[HSE] tungsten sulfoselenide, free-standing 2D crystal (remark: doubtful): IP = 5.63 eV
[GGA-PBEsol] HfVTiN₃ (hafnium vanadium titanium nitride) in P3m1, on the lattice of HfZrTiN3: average nearest-neighbor distance ⟨d_NN⟩ = 2.195 Å, V-site bond length averaged over the 6 nearest neighbours = 2.183 Å
[r²SCAN] ZrTi2VSi4 in Pmmm: DOS within ~0.2 eV of E_F = 0.537 states/eV per atom
[PBEsol+U] CaPbHfTiO6 in P-42c: relative energy vs. I4̄ ordering = 7.749 meV atom⁻¹
[HSE03] Ba₂LaNbO₆ (barium lanthanum niobium oxide) in C2/m: calculated minimum direct band gap = 4.422 eV
[GGA-PBE] intermetallic MnFePt₆ in P4/mmm: magnetization M = 1.11 Bohr magnetons per atom
[PBE+D3] Pb₂In₂O₅ (lead indium oxide) in Ima2 (remark: without LO-TO splitting): highest-frequency Γ mode without LO–TO splitting = 595 cm-1
[rev-vdW-DF2] LuZn₃PAs₂ in P6̄m2, -1% uniaxial strain along [0001] (remark: doubtful): hole effective mass (harmonic mean over directions) = 0.109 mₑ
[HSE06@PBE] MgZnO₂ (magnesium zinc oxide) in P3m1, +1.6% biaxial strain in the (0001) plane: calculated band gap = 3.43 eV; vs experiment: Mg0.5Zn0.5O (alloy): band gap = 4.5 eV (film)
[PBE+D3(BJ)] MoTaSe4 in P-6m2: mean atomic volume = 20.5 Å³/atom
[r²SCAN] NaCrWS₄ (sodium chromium tungsten sulfide) in P2/m (remark: doubtful: it includes the strain energy of another functional's geometry): formation enthalpy = -0.90 eV per atom
[non-SCC DFTB (tight binding)] carbon in R3̄: relative energy (diamond lattice taken as zero) = 924.5 meV atom⁻¹